{"formula": "HfZrO4", "sg": "Pc", "case": "F on O's site next to Y on Hf's site, polar orthorhombic phase, Hf and Zr in alternate (001) planes, charge 0, on the O site with 2 Hf at 2.04 to 2.13 Å and 1 Zr at 2.17 Å, atom: Hf with 6 O at 2.03 to 2.22 Å and 1 F at 2.22 Å, 2.2 Å from the defect", "xc": "r²SCAN ΔSCF", "remark": "such values missed their lab check, which had only other elements; the frozen core may make Hf's shifts 10 to 20% too large", "Hf 4f core-electron binding energy shift (ΔCEBE) relative to the pristine lattice [eV]": 0.20, "initial-state component of the hafnium 4f XPS chemical shift, referenced to the defect-free host [eV]": 0.18, "final-state relaxation contribution to the Hf 4f BE shift from the perfect-lattice value [eV]": 0.02}
{"formula": "WC", "sg": "P-6m2", "case": "free-standing 0.71 nm thick (0001) film, 5 atomic layers, both faces W-terminated, with 6.8 Cl atoms/nm² adsorbed in an ordered layer on the top face", "xc": "r2SCAN", "remark": "this method missed its lab check on elements' work functions", "(Φ_top + Φ_bottom)/2 [eV]": 4.24}
{"formula": "amorphous phase of In-Ga-Zn-O with 1:1:2 cation stoichiometry", "case": "interstitial H (charge -1; with two electrons trapped on metals)", "xc": "r2SCAN", "remark": "not checked against measurements; a learned potential made the glass; without the cell's charged background, about 0.2 eV higher per unit of positive charge; with the core hole its sign may differ; most sites may ionize in a larger cell; some sites aren't minima in HSE06; most sites include a lasting rearrangement of the glass; most sites are probably less stable than at charge +1", "average over 33 defect sites of the mean initial-state O 1s core-level binding-energy shift of non-hydroxyl O atoms within 4 Å of the defect, relative to the same atoms without the defect [eV]": -0.05, "initial-state O 1s BE shift (avg. over non-OH O within 4 Å of the defect vs. same atoms without it, min. of 33 sites) [eV]": -0.27, "initial-state O 1s BE shift (avg. over non-OH O within 4 Å of the defect vs. same atoms without it, max. of 33 sites) [eV]": 0.14}
{"formula": "initially bare Al(110), then modified (added Cl: 6.7 per nm²)", "case": "recoil ejection of Al from the surface, kick along the outward normal to the Al atom, which has 7 Al-Al and 2 Al-Cl bonds to the surface and lies 2.08 Å below the highest atom, 0.90 nm² cell at 0 K, one trajectory after a recoil of 8.192 eV", "xc": "r²SCAN molecular dynamics", "AlCl₂ desorption angle, measured from the normal as it comes clear [deg]": 0, "lateral kinetic energy of AlCl₂ as it clears the surface [eV]": 0.00, "internal kinetic energy of AlCl₂ at the moment of escape [eV]": 1.03, "total kinetic energy of the slab atoms at the moment the AlCl₂ comes clear [eV]": 0.63, "maximum atomic displacement in the slab as the AlCl₂ clears the surface [Å]": 0.67}